Formula, Space group, System, experimental value, Method, Electron work function [eV]
rock-salt ZrN, Fm-3m, "(001) surface, 13.8 Å film", ZrN (Fm-3m): work function = 3.9 eV, DFT (PBEsol), 2.39
Al2GaP4Sc, No. 123, "(110) surface plane, 7.7-Å-thick slab", -, r2SCAN+rVV10, 4.73